Calculated properties

1. InGa₂AlO₆ in R3, 77% unlike-species pairs, R3 ordering: r2SCAN (remark: doubtful: it includes the strain energy of another functional's geometry) energy per atom referenced to the R3-ordered phase with 54% unlike pairs 13.33 meV/atom